Computed values

- AuCa intermetallic in Cmcm, no. 63: LDA lowest zone-center optical phonon frequency (negative if imaginary) 41.00 cm-1